According to r²SCAN, Mn interstitial migration in cubic CoSi2 (cobalt disilicide) [Fm-3m] has a QTAIM charge of Mn in the ground-state configuration of 0.47 e, a local magnetic moment on Mn in the most stable configuration of 2.31 μ_B, a relaxation volume Ω_rel of the lowest-energy state of 6.1 Å3, a closest Mn-Si contact in the lowest-energy structure of 2.45 angstrom and a closest Mn-Co contact in the lowest-energy structure of 2.58 angstrom.
According to HSE06 + Boltzmann transport with a constant mean free path, Mg4Ir7As6 [Im-3m] (r2SCAN structure) (remark: the same calculation in r2SCAN missed its lab check) has a low-field ordinary Hall constant at 295 K (positive if hole-like) of 6.42 ×10⁻¹⁰ m³/C.